At the PBEsol level, La2I3Br3 in P-6 shows a calculated energy gap of 2.60 eV.